Simulation summary

O2 Rb1 Y1 in R-3m, No. 166, Y-site Zr, 1 in 7 by PBEsol => calculated largest E_g near the Fermi energy 3.598 eV, calculated highest occupied to lowest unoccupied eigenvalue gap 0.000 eV
Pd4GeSi3 in Pm, Ni substituting for Si (site 3 of 3), 1 in 12 by PET-OMat-S (machine-learned potential) => ΔE_sub 0.61 eV
Hf1 S2 in R-3m, No. 166, nanosheet, 1 layer by LDA => electron affinity (EA) 5.38 eV
Al1 Mg14 Zr1 in Amm2, No. 38 by r2SCAN => DOS within ~0.4 eV of E_F 0.441 states/eV per atom
C1 Hf6 N7 Zr2 in Pmmm, No. 47, neutral vacant Zr site (next to 2 C and 4 N), 32-atom cell by HSE06 => DOS within ~0.4 eV of E_F 0.200 states/eV per atom
S2 Se8 Sn4 Ti1 in P3m1, No. 156, S-site As (site 2 of 2), 1 in 6 by r2SCAN+D3(BJ) => ΔE_sub 1.91 eV
W2V2S5Te3 in Pm by r2SCAN+D3(BJ) => DOS within ~0.4 eV of E_F 0.502 states/eV per atom
ordered W0.25Mo0.75 in Fm-3m, No. 225, Mo-site Fe (next to 4 Mo and 4 W), 8.33% Fe by r2SCAN => unit-cell edge length a 6.289 Å, ⟨d⟩ from the doped site to its 8 NNs 2.720 Å, per-atom volume change ΔV/V_0 -1.029 %
Hf2 Ir1 Ni3 Si4 in P-4m2, No. 115, Ni-site Co (8-fold site), 1 in 12 by optB88-vdW (remark: doubtful: it includes the strain energy of another functional's geometry) => ΔE_sub -0.19 eV
C5 Hf2 W1 Zr2 in R3m, No. 160 by optB88-vdW => DOS within ~0.4 eV of E_F 0.228 states/eV per atom
Ba2 Sr7 in P-31m, No. 162, neutral Ba on the Sr site (next to 6 Ba and 6 Sr), 27-atom cell by HSE06 (remark: doubtful) => calculated highest occupied to lowest unoccupied eigenvalue gap 0.039 eV
Co4 Ga3 Mg1 in R-3m, No. 166, Ga-site Ge (8-fold site), 1 in 12 by r2SCAN => DOS within ~0.4 eV of E_F 0.375 states/eV per atom
Ag1 Hf1 S4 Y1 in Imma, No. 74, Hf-site Ta, 12.5% Ta by mBEEF => total spin moment per cell 1 Bohr magnetons, largest atomic spin magnetic moment 0.561 Bohr magnetons
B4 Mo1 Nb1 Ta2 in Amm2, No. 38, neutral interstitial H atom, 24-atom cell by PBEsol (remark: doubtful: two programs disagree under PBEsol) => reflectance (589 nm) 48.60 %, 589 nm extinction coefficient 2.712, 193 nm extinction coefficient 2.268
ordered Si2.5Ge1.5C in Cm, No. 8 by PBEsol => DOS within ~0.4 eV of E_F 0.095 states/eV per atom
Al1 Nb1 Pd2 in P4/mmm, No. 123 by HSE06 => DOS within ~0.4 eV of E_F 0.500 states/eV per atom
Zn3HgV4O14 in C2 by HSE06 => optical absorption threshold at 10 per micron 3.872 eV, reflectance (589 nm) 14.66 %, real refractive index (589 nm) 2.241, 589 nm extinction coefficient 0.000, real refractive index (193 nm) 2.320, 193 nm extinction coefficient 1.160
Co5 Si4 W1 in P4/mmm, No. 123 by r2SCAN => calculated band gap E_g 0.00 eV
Sc4H11F in Cm, neutral H vacancy (site 7 of 11), 32-atom cell by PBEsol (remark: doubtful: a label or description may not fit the structure that was computed) => DOS within ~0.4 eV of E_F 0.139 states/eV per atom
Hf5W4 in I4/mmm by PBEsol => mean atomic volume 18.5 Å^3/atom
(010) ordered Cd0.6Hg0.4Se0.4Te0.6 surface in Cm, No. 8, 6.7 Å film by SCAN+rVV10 => calculated band gap E_g 1.23 eV
L12 NbRh3, Rh-site Al, 4.17% Al by OFR2 => DOS within ~0.4 eV of E_F 0.602 states/eV per atom
In1 Pu2 Rh2 in P4/mbm, No. 127 by HSE06 => DOS within ~0.2 eV of E_F 0.343 states/eV per atom, spin polarization near the Fermi level -7.20 %, largest atomic spin magnetic moment 4.681 Bohr magnetons
I6 Lu1 Sb1 in C2, No. 5, I-site Br (site 3 of 3), 1 in 24 by vdW-DF-cx (remark: doubtful: it includes the strain energy of another functional's geometry) => ΔE_sub -0.32 eV